Simulation summary

At the r2SCAN+rVV10 level, K<sub>2</sub>SnBr<sub>6</sub> [#7] shows a ΔE<sub>f</sub> of -1.28 eV/atom. In experiments on K2SnBr6 (phase not stated), the formation enthalpy is -1218 kJ/mol (298 K).